First-principles data

## lead hafnium oxide [I4/m]
DFT-PBEsol results
energy relative to the Pm-3m phase: 46.08 meV atom⁻¹

## lead(II) titanate [R3m]
DFT-PBEsol results
energy relative to the Pm-3m phase: -9.84 meV atom⁻¹

## ilmenite sodium metaniobate
DFT (LDA) results
remark: doubtful: it includes the strain energy of another functional's geometry
energy relative to the Pm-3m phase: -17.72 meV atom⁻¹

## elemental antimony [Im-3m]
MACE-MPA-0 (machine-learned potential) results
remark: doubtful: it includes the strain energy of another functional's geometry
energy relative to the Pm-3m phase: 187.2 meV atom⁻¹

## lead(II) zirconate [Pnma]
SevenNet-l3i5 (machine-learned potential) results
energy relative to the Pm-3m phase: -48.97 meV atom⁻¹

## YAlO3 [Pnma]
LAK results
remark: doubtful: it includes the strain energy of another functional's geometry
energy relative to the Pm-3m phase: -114.0 meV atom⁻¹

## strontium zirconium trioxide [Pnma]
DFT-PBE results
energy relative to the Pm-3m phase: -46.23 meV atom⁻¹

## lead metastannate [P4mm]
DFT-r2SCAN results
remark: doubtful: it includes the strain energy of another functional's geometry
energy relative to the Pm-3m phase: -17.14 meV atom⁻¹

## lanthanum gallium oxide [Imma]
DFT-PBEsol results
energy relative to the Pm-3m phase: -51.49 meV atom⁻¹

## cubic perovskite barium metagermanate, started as C2/m
DFT-r2SCAN results
energy relative to the Pm-3m phase: -0.22 meV atom⁻¹

## ordered Hg0.75Zn0.25 [Fm-3m]
PET-OMat-S (machine-learned potential) results
energy relative to the Pm-3m phase: 2.50 meV atom⁻¹

## hexagonal tungstia [P6/mmm]
DFT-PBEsol results
energy relative to the Pm-3m phase: 0.16 meV atom⁻¹

## Na3SI [Pm-3m], started as R32
PET-OMat-S (machine-learned potential) results
energy relative to the Pm-3m phase: 0.00 meV atom⁻¹

## rubidium fluoride [P6_3/mmc]
SCAN results
energy relative to the Pm-3m phase: 7.15 meV atom⁻¹

## bcc arsenic
PET-OMat-S (machine-learned potential) results
remark: doubtful: it includes the strain energy of another functional's geometry
energy relative to the Pm-3m phase: 342.9 meV atom⁻¹

## orthorhombic perovskite barium metatitanate
SevenNet-0 (machine-learned potential) results
energy relative to the Pm-3m phase: -13.27 meV atom⁻¹

## lanthanum aluminium oxide [I4/mcm]
DFT-r2SCAN results
remark: doubtful: it includes the strain energy of another functional's geometry
energy relative to the Pm-3m phase: -1.68 meV atom⁻¹

## InWO3 [Pm-3m], started as R-3c
DFT-PBE results
energy relative to the Pm-3m phase: -1.05 meV atom⁻¹

## CsHgBr3 [P63mc]
DFT (LDA) results
remark: doubtful: it includes the strain energy of another functional's geometry
energy relative to the Pm-3m phase: 2.74 meV atom⁻¹

## LiNbO3 [Pna21]
DFT-PBE results
remark: doubtful: it includes the strain energy of another functional's geometry
energy relative to the Pm-3m phase: -135.3 meV atom⁻¹

## yellow-phase caesium lead triiodide
rSCAN results
remark: doubtful: it includes the strain energy of another functional's geometry
energy relative to the Pm-3m phase: -40.20 meV atom⁻¹

## caesium lead chloride [Pnma]
PBE+D3 results
energy relative to the Pm-3m phase: 7.48 meV atom⁻¹

## elemental bismuth [P4/nmm]
PW91 results
remark: doubtful: it includes the strain energy of another functional's geometry
energy relative to the Pm-3m phase: -16.52 meV atom⁻¹

## indium metal [Im-3m]
DFT-r2SCAN results
remark: doubtful: it includes the strain energy of another functional's geometry
energy relative to the Pm-3m phase: -20.20 meV atom⁻¹

## wurtzite gallium(III) antimonide, started as Cmc21
RPBE results
energy relative to the Pm-3m phase: -341.6 meV atom⁻¹

## bcc elemental tin [Im-3m]
DFT-PBEsol results
remark: doubtful
energy relative to the Pm-3m phase: -35.83 meV atom⁻¹

## Cr3Ge [Cmmm]
DFT (LDA) results
remark: doubtful: it includes the strain energy of another functional's geometry
energy relative to the Pm-3m phase: 54.49 meV atom⁻¹

## elemental sulfur [P3_221]
PBE+D3(BJ) results
energy relative to the Pm-3m phase: -393.1 meV atom⁻¹

## NbSrO3 [Imma]
SevenNet-l3i5 (machine-learned potential) results
energy relative to the Pm-3m phase: -4.27 meV atom⁻¹

## silver metaniobate [R3c]
DFT-r2SCAN results
energy relative to the Pm-3m phase: -28.94 meV atom⁻¹

## caesium lead bromide [I4/mcm]
MACE-MPA-0 (machine-learned potential) results
energy relative to the Pm-3m phase: -13.17 meV atom⁻¹

## beta-tin elemental silicon
PET-MAD-S 1.6 (machine-learned potential) results
energy relative to the Pm-3m phase: -1.46 meV atom⁻¹